Calculated properties

formula & symmetry & theory & shear elastic modulus [GPa] & modulus of elasticity [GPa] \\
\hline
SrLaCuSe3 & Pnma & r2SCAN+rVV10 & 32 & 81 \\